Calculated properties

(100)-oriented Nb6 Ta1 surface (space group #139), 8.2 Å film by DFT-r2SCAN → work function 3.55 eV
Ba2 F6 Mg1 (space group #164), substitutional O impurity at the F site (O_F), 1 in 18 by LC-ωPBE (remark: doubtful) → calculated largest gap near EF 10.08 eV
(110)-oriented Bi1 In1 Rh1 surface (space group #216), 11.4 Å film by DFT (LDA) (remark: doubtful: it includes the strain energy of another functional's geometry) → specific surface energy 0.98 J/m2
Bi1 I1 O3 Te1 (space group #14), substitutional Sn impurity at the Bi site (Sn_Bi), 1 in 4 by r²SCAN+rVV10 → total magnetization of the cell 1 μB, maximum spin magnetic moment on a single atom 0.187 μB
O12 Re1 U3 (space group #229) by HISS (remark: doubtful: it includes the strain energy of another functional's geometry) → formation energy referenced to the Pm-3m phases of UO₃ and ReO₃ 106.2 meV per atom
(111)-oriented Ir1 Rh3 surface (space group #221), 8.8 Å film by DFT-r2SCAN (remark: doubtful) → electronic DOS in a window of about ±0.2 eV centered on the Fermi energy 1.344 states/eV per atom
Y2GeCl2 (space group R-3m), sheet, 2 layers by vdW-DF → electron affinity χ 4.00 eV
ordered Ba₀.₅Sr₀.₅CdCr₂O₈ (space group #115) by DFT-r2SCAN (remark: doubtful: two programs disagree under PBEsol) → CBM effective mass 4.41 mₑ